DFT results

| Formula | Symmetry | System | Method | Remark | Result |
|---|---|---|---|---|---|
| K2Na2OSe | P4mm, no. 99 | (100) plane strained biaxially by -0.8% | DFT (LDA) | - | energy relative to the unstrained cell 0.626 meV/atom; mean in-plane stress, positive in tension -0.616 GPa |
| Pd3V | Pm-3m, no. 221 | ε_[111] = +2.25%, uniaxial | DFT-HSE06 | not the ground state; doubtful | energy relative to the unstrained cell 5.364 meV/atom; uniaxial stress, positive in tension 4.909 GPa |
| CaO8Zn7 | P3m1, no. 156 | (10-10) plane strained biaxially by +0.75% | DFT-r2SCAN | - | energy relative to the unstrained cell 0.684 meV/atom; mean in-plane stress, positive in tension 1.182 GPa |
| S6SnTiZr | Cm, no. 8 | (001) plane strained biaxially by +0.8% | MACE-MPA-0+D3(BJ) (machine-learned potential) | - | energy relative to the unstrained cell 0.880 meV/atom; mean in-plane stress, positive in tension 0.817 GPa |